DFT-r2SCAN predicts that the a-SiO$_{2}$/a-HfO$_{2}$ heterostructure with a ternary oxide interlayer of 50 cation% Ge and 50 cation% Ti (remark: a learned potential made the glass) has a thickness gain of 2.60 Å and an energy relative to the crystalline oxide, normalised per cation of 0.274 eV.

r²SCAN+rVV10 with HSE06 band edges predicts that an In2Se3-tet/SiH van der Waals heterostructure (remark: this method failed a lab check: barrier for holes) has a VBO (SiH relative to In$_{2}$Se$_{3}$-tet) of -0.0456 eV.

r²SCAN+rVV10 predicts that the SrO(100)/cubic HfO$_{2}$(110) interface, fit 2 has an ideal work of separation of 1.06 J/m2, a smallest cross-interface atomic separation of 2.09 Å and an interface dipole (ID) of -1.74 eV.

r²SCAN+rVV10 with HSE06 band edges predicts that the MoTe$_{2}$ monolayer/RuAl(110) interface (remark: this method failed a lab check: a barrier's change between two contacts, against spectra) has an n-type Schottky barrier of 0.659 eV and a p-type Schottky barrier of 0.717 eV.

r²SCAN+rVV10 predicts that the CaF$_{2}$(111)/BaSe(100) interface has an ideal work of separation of 0.393 J/m2, a smallest cross-interface atomic separation of 2.69 Å and an interface dipole (ID) of 0.00320 eV.

r²SCAN+rVV10 with HSE06 band edges gives a NiAl(110) contact on Sr$_{3}$Sn$_{2}$O$_{7}$(100) (remark: this method failed a lab check: a barrier's change between two metals on one substrate) an n-type Schottky barrier of 0.164 eV and a p-type Schottky barrier of 3.97 eV.

r²SCAN+rVV10 predicts that the MgI$_{2}$(0001)/SrIn$_{2}$P$_{2}$(0001) interface has an ideal work of separation of 0.440 J/m2, a smallest cross-interface atomic separation of 3.74 Å and an interface dipole (ID) of -0.474 eV.

r²SCAN+rVV10 with HSE06 band edges predicts that the MgCl$_{2}$(0001)/CaSO$_{4}$(100) heterojunction has a VBO (MgCl$_{2}$ relative to CaSO$_{4}$) of -0.190 eV and a CBO (MgCl$_{2}$ relative to CaSO$_{4}$) of -1.41 eV.

r²SCAN+rVV10 gives Nb(110) on YTaO4(010) (M′-fergusonite structure) (remark: this method failed a lab check: a work of adhesion's change between two substrates) an ideal work of separation of 1.62 J/m2, a work of adhesion (limited to the metal's work of cohesion) of 1.62 J/m2 and a Young's contact angle of 110 deg.

DFT-r2SCAN gives Pa$_{2}$HfSiN$_{2}$ (I4$_{1}$/amd) a ρ$_{calc}$ of 12.25 g/cm^3, an E$_{compound}$ − E$_{competing}$ phases of 57 meV/atom, an E$_{coh}$ per atom of 6.98 eV atom⁻¹ and a DOS(E$_{F}$) of 0.53 per eV per atom.

r²SCAN+rVV10 gives P4/nmm WO3(001) on Pna21 CdP2(100) an ideal work of separation of 0.563 J/m2, a smallest cross-interface atomic separation of 2.24 Å and an interface dipole (ID) of 1.57 eV.

G₀W₀@r²SCAN (with r²SCAN's spin-orbit coupling added) predicts that Be$_{3}$Ga$_{8}$GeSi$_{2}$B$_{2}$As$_{16}$ (P$\bar{4}$) has a calculated spin-orbit-corrected G0W0 minimum direct gap of 1.43 eV.

r²SCAN+rVV10 with HSE06 band edges predicts that P42/mnm SnO2(100) on Pnma Zr3N4(101) has a VBO (SnO$_{2}$ relative to Zr$_{3}$N$_{4}$) of -2.29 eV and a CBO (SnO$_{2}$ relative to Zr$_{3}$N$_{4}$) of -1.39 eV.

When In on ZnS is measured, the Schottky barrier for electrons is 1.5 eV (298 K, vacuum-cleaved surface, photoresponse). r²SCAN with HSE06 band edges gives In on ZnS(001) (remark: this method failed a lab check: a barrier's change between two contacts on one III–V crystal; this method failed a lab check: a barrier's change between two nitrides or other such compounds on Si or Ge) an n-type Schottky barrier of 1.39 eV and a p-type Schottky barrier of 1.96 eV.

r²SCAN+rVV10 predicts that P3221 SiO2(10-11) on Fd-3m C(111), fit 4 has a smallest cross-interface atomic separation of 1.39 Å.

r²SCAN+rVV10 gives the Pd(100)/CuSe$_{2}$(101) interface an ideal work of separation of 2.42 J/m2, a smallest cross-interface atomic separation of 2.38 Å and a contact potential V$_{c}$ of -0.0419 eV.

r²SCAN+rVV10 predicts that Fm-3m MgO(100) on P-3m1 La2O2S(0001) has an ideal work of separation of 0.616 J/m2, a smallest cross-interface atomic separation of 2.20 Å and an interface dipole (ID) of 0.0806 eV.

r²SCAN+rVV10 with HSE06 band edges predicts that the trigonal SiO$_{2}$(10$\bar{1}$0)/BiAlO$_{3}$(11$\bar{2}$0) heterojunction has a VBO (SiO$_{2}$ relative to BiAlO$_{3}$) of -1.59 eV and a CBO (SiO$_{2}$ relative to BiAlO$_{3}$) of 2.60 eV.

r²SCAN+rVV10 with HSE06 band edges gives a LuS(100) contact on NaCl(100) (remark: this method failed a lab check: a barrier's change between two metals on one substrate) an n-type Schottky barrier of 0.128 eV and a p-type Schottky barrier of 6.56 eV.

r²SCAN+rVV10 gives the hexagonal C(0001)/SnF$_{4}$(001) interface a smallest cross-interface atomic separation of 2.94 Å and an interface dipole (ID) of -2.97 eV.

r²SCAN+rVV10 predicts that Pnma Ni2Si(100) on F-43m CuI(110) has a smallest cross-interface atomic separation of 2.30 Å and an interface dipole (ID) of 0.149 eV.

r²SCAN+rVV10 with HSE06 band edges predicts that the LaRhO$_{3}$(100)/NdGaO$_{3}$(001) heterojunction (remark: 4f levels left out) has a VBO (LaRhO$_{3}$ relative to NdGaO$_{3}$) of 1.64 eV and a CBO (LaRhO$_{3}$ relative to NdGaO$_{3}$) of -1.88 eV.

r²SCAN+rVV10 predicts that the cubic TaN(100)/CaTiO$_{3}$(001) interface has a smallest cross-interface atomic separation of 2.00 Å and an interface dipole (ID) of -0.459 eV.

r²SCAN+rVV10 predicts that Fm-3m LiCl(100) on Immm CsS(011) has an ideal work of separation of 0.175 J/m2, a smallest cross-interface atomic separation of 3.57 Å and an interface dipole (ID) of 0.554 eV.

r²SCAN with HSE06 band edges predicts that the Rh/ZnSe(110) contact (remark: this method failed a lab check: a barrier's change between two contacts on one III–V crystal; this method failed a lab check: a barrier's change between two nitrides or other such compounds on Si or Ge) has an n-type Schottky barrier of 0.936 eV and a p-type Schottky barrier of 1.35 eV.

DFT-r2SCAN predicts that the (110) surface of ZnGa2GeP4 (I-42m) has a surface energy σ of 0.9 J/m2.

r²SCAN+rVV10 with HSE06 band edges predicts that Fm-3m Li2S(110) on I4/mmm Bi2O2Se(103) has a VBO (Li$_{2}$S relative to Bi$_{2}$O$_{2}$Se) of -0.621 eV and a CBO (Li$_{2}$S relative to Bi$_{2}$O$_{2}$Se) of 2.76 eV.

DFT-r2SCAN gives ScZrCo$_{2}$ (Fm$\bar{3}$m) an E$_{f}$ of -0.3 eV atom⁻¹.

r²SCAN+rVV10 with HSE06 band edges predicts that the AlAs(111)A/rhombohedral InSe(0001) heterojunction has a VBO (AlAs relative to InSe) of 1.08 eV and a CBO (AlAs relative to InSe) of 1.94 eV.

r²SCAN+rVV10 predicts that Ir(001)/Ca-terminated CaZrO$_{3}$(010) has a film–substrate separation of 2.20 Å.

r²SCAN+rVV10 gives the Pd$_{2}$Si(0001)/PtSe$_{2}$(0001) interface an ideal work of separation of 1.32 J/m2, a smallest cross-interface atomic separation of 2.50 Å and a contact potential V$_{c}$ of -0.422 eV.

r²SCAN+rVV10 gives F-43m SiGe(110) on P4mm PbTiO3(100) an ideal work of separation of 1.03 J/m2, a smallest cross-interface atomic separation of 1.62 Å and an interface dipole (ID) of 1.13 eV.